Task: estimate the hybrid DFT (HSE06) result for a niobium substitutional on molybdenum (site 2 of 2) in Mo<sub>3</sub>V<sub>5</sub> (space group P4/mmm, no. 123) (1 of 12 replaced).
Answer: substitution energy 0.57 eV

Task: estimate the hybrid DFT (HSE06) result for Sn substituting for Bi in Ca2ScBiO6 (space group P21/c) (1 in 4) (remark: doubtful: it includes the strain energy of another functional's geometry).
Answer: substitution energy -0.26 eV

Task: estimate the DFT (PBEsol) result for Ti substituting for Ca in Ca2AgGa6Sn (space group C222) (1 in 6).
Answer: substitution energy 2.60 eV

Q: What does DFT (r2SCAN) give for a gallium substitutional on copper in CuRb<sub>2</sub>Cl<sub>2</sub>Br<sub>2</sub> (space group P2<sub>1</sub>/c, no. 14) (1 of 4 replaced) (remark: doubtful: it includes the strain energy of another functional's geometry)?
A: The substitution energy is -2.62 eV.

Task: estimate the hybrid DFT (HSE06) result for a mercury substitutional on zinc in Bi<sub>2</sub>ZnBa<sub>2</sub> (space group C2/c, no. 15) (1 of 6 replaced).
Answer: substitution energy 0.24 eV

Q: What does PET-MAD-S 1.6 (machine-learned potential) give for Pb substituting for Cu in Cu2ZnSnS4 (space group I-42m) (1 in 10)?
A: The substitution energy is 1.29 eV.

Q: What does DFT (r2SCAN) give for a germanium substitutional on nickel in NiTi<sub>2</sub> (space group Fd-3m, no. 227) (1 of 8 replaced)?
A: The substitution energy is -0.58 eV.

Task: estimate the SevenNet-l3i5 (machine-learned potential) result for Ni substituting for Ag in Au6Ag (space group P4/mmm) (1 in 4).
Answer: substitution energy 0.42 eV

Task: estimate the hybrid DFT (HSE06) result for a gallium substitutional on gold (site 4 of 4) in In<sub>2</sub>CuAu<sub>9</sub> (space group P4/mmm, no. 123) (1 of 18 replaced).
Answer: substitution energy -0.16 eV

Q: What does SevenNet-l3i5 (machine-learned potential) give for a phosphorus substitutional on selenium (site 1 of 6) in WTaSSe<sub>3</sub> (space group Cm, no. 8) (1 of 12 replaced) (remark: doubtful: it includes the strain energy of another functional's geometry)?
A: The substitution energy is 0.79 eV.

Q: What does DFT (r2SCAN) give for a tantalum substitutional on titanium (site 1 of 3) in ordered Zr<sub>0.25</sub>Ti<sub>0.75</sub>PtSi (space group Pm, no. 6) (1 of 6 replaced)?
A: The substitution energy is 0.89 eV.

Task: estimate the DFT (r2SCAN) result for Se substituting for Te in LaBiTe (space group P4/nmm) (1 in 8).
Answer: substitution energy -0.54 eV

Q: What does r²SCAN+D4 give for Bi substituting for Sb (site 1 of 3) in In5GaP3Sb3 (space group P3m1) (1 in 9) (remark: doubtful: it includes the strain energy of another functional's geometry)?
A: The substitution energy is 0.52 eV.

Q: What does hybrid DFT (HSE06) give for Ba substituting for Fr in Fr2Pd3Te4 (space group Fmmm) (1 in 8) (remark: doubtful: it includes the strain energy of another functional's geometry)?
A: The substitution energy is -0.22 eV.

Q: What does DFT (PBEsol) give for O substituting for N (site 3 of 3) in PbN3Br (space group Pnma) (1 in 24)?
A: The substitution energy is 0.27 eV.

Q: What does DFT (r2SCAN) give for a germanium substitutional on arsenic in GaPt<sub>5</sub>As (space group P4/mmm, no. 123) (1 of 4 replaced)?
A: The substitution energy is -0.51 eV.

Q: What does r²SCAN+SOC give for a sodium substitutional on strontium in CuSrO<sub>2</sub> (space group Cmcm, no. 63) (1 of 8 replaced) (remark: doubtful: it includes the strain energy of another functional's geometry)?
A: The substitution energy is 2.96 eV.

Task: estimate the PET-OMAD-S (machine-learned potential) result for an antimony substitutional on phosphorus (next to 3 Hf, 1 Sc and 2 Y) in Hf<sub>2</sub>ScYP<sub>4</sub> (space group P2/m, no. 10) (1 of 16 replaced).
Answer: substitution energy 2.03 eV

Q: What does SevenNet-0 (machine-learned potential) give for a gallium substitutional on arsenic (8-fold site) in V<sub>3</sub>As<sub>2</sub> (space group P4/m, no. 83) (1 of 16 replaced)?
A: The substitution energy is 0.47 eV.

Task: estimate the DFT-LDA result for Bi substituting for Pb in Y3PbC (space group Pm-3m) (1 in 8) (remark: doubtful: it includes the strain energy of another functional's geometry).
Answer: substitution energy -0.02 eV

Q: What does MS-PBEl give for a molybdenum dopant on a niobium site (Mo_Nb) (site 1 of 5) in Nb14VPt (space group P4/mmm) (sublattice concentration 1/28) (remark: doubtful: it includes the strain energy of another functional's geometry)?
A: The substitution energy is -0.23 eV.

Task: estimate the rev-vdW-DF2 result for an iodine substitutional on tellurium (site 2 of 4) in ordered Hf<sub>0.5</sub>Ti<sub>0.5</sub>Te<sub>2</sub> (space group P-3m1, no. 164) (1 of 24 replaced).
Answer: substitution energy -0.47 eV

Q: What does DFT-LDA give for a lead substitutional on indium (next to 4 P) in Al<sub>3</sub>In<sub>3</sub>P<sub>5</sub>Sb (space group Pm, no. 6) (1 of 6 replaced) (remark: doubtful: it includes the strain energy of another functional's geometry)?
A: The substitution energy is 1.44 eV.

Q: What does SevenNet-0 (machine-learned potential) give for P substituting for S (site 1 of 2) in Cd2SSe (space group P-1) (1 in 9) (remark: doubtful)?
A: The substitution energy is 1.29 eV.

Q: What does vdW-DF2 give for an antimony substitutional on arsenic in CuTl<sub>2</sub>AsO<sub>4</sub> (space group P2<sub>1</sub>, no. 4) (1 of 4 replaced) (remark: doubtful: it includes the strain energy of another functional's geometry)?
A: The substitution energy is 0.44 eV.

Q: What does mBEEF give for Ge substituting for Si (6-fold site) in Ti2MoC2Si (space group P3m1) (1 in 8) (remark: doubtful: it includes the strain energy of another functional's geometry)?
A: The substitution energy is -0.09 eV.

Q: What does TM give for an antimony substitutional on gallium in NaCl-type gallium(II) telluride (1 of 16 replaced) (remark: doubtful: it includes the strain energy of another functional's geometry)?
A: The substitution energy is 0.45 eV.

Q: What does PET-OMat-S (machine-learned potential) give for In substituting for Au in AuCuAl (space group Ama2) (1 in 12)?
A: The substitution energy is 1.04 eV.

Task: estimate the BEEF-vdW result for a vanadium substitutional on niobium (site 1 of 2) in monoclinic Nb<sub>6</sub>C<sub>5</sub> (1 of 18 replaced) (remark: doubtful: it includes the strain energy of another functional's geometry).
Answer: substitution energy 0.52 eV

Q: What does r²SCAN+SOC give for Pb substituting for Ga (site 5 of 7) in Ga7As3Sb4 (space group Cm) (1 in 21) (remark: doubtful: it includes the strain energy of another functional's geometry)?
A: The substitution energy is 1.65 eV.

Task: estimate the hybrid DFT (HSE06) result for Ge substituting for Si in LiNi2Si (space group Fm-3m) (1 in 8).
Answer: substitution energy 0.53 eV

Q: What does DFT (r2SCAN) give for a silicon substitutional on germanium in Ru<sub>4</sub>Hf<sub>3</sub>Ge (space group Pmmm, no. 47) (1 of 4 replaced)?
A: The substitution energy is -0.51 eV.